Calculated properties

When V_O + S near the interface of a-SiO$_2$ on a-InGaZnO$_4$ (model 2) (1.2 Å into the amorphous InGaZnO4 from interface 1) is calculated with HISS (remark: one site in one model; the defect moves or rebonds away from this site; a nearby site is lower; a lower structure may be missing; its depth differs with its charge; not checked against measurements), the E$_b$(S) at constant q = +2 (vs. free S atom, E$_b$ > 0 means bound) is 2.13 eV, the binding energy of S relative to a free S atom (positive if bound), Fermi level at the VBM of amorphous InGaZnO$_4$ is 2.13 eV and the binding energy with respect to atomic S (positive = exothermic binding) at E$_F$ = E$_V$ + E$_g$/2 of amorphous InGaZnO$_4$ is 2.13 eV.